First-principles data

## CrSbTe₃ (Pnma)
r2SCAN+rVV10 shifted to the HSE06 gap results
refractive index n along [100] at λ = 589 nm: 4.12
index of refraction along b at a wavelength of 589 nm: 4.46
refractive index n in the crystallographic c direction at λ = 589 nm: 4.80

## C7H5FN2S (P21/c)
r2SCAN+rVV10 shifted to the HSE06 gap results
index of refraction along b at a wavelength of 589 nm: 1.72
refractive index (589 nm, nearly ⊥ ab plane): 1.95
RI at 589 nm (vibration direction 8° from a): 2.22

## Bi₂NiO₆Zr (P2₁/c)
r2SCAN+U shifted to the HSE06 gap results
index of refraction along b at a wavelength of 589 nm: 2.49
refractive index (589 nm, nearly ⊥ ab plane): 2.50
RI at 589 nm (vibration direction 8° from a): 2.54

## RbK2RuO4 (I-4)
r2SCAN shifted to the HSE06 gap results
refractive index at 589 nm (E ⊥ c): 2.07
refractive index n in the crystallographic c direction at λ = 589 nm: 1.76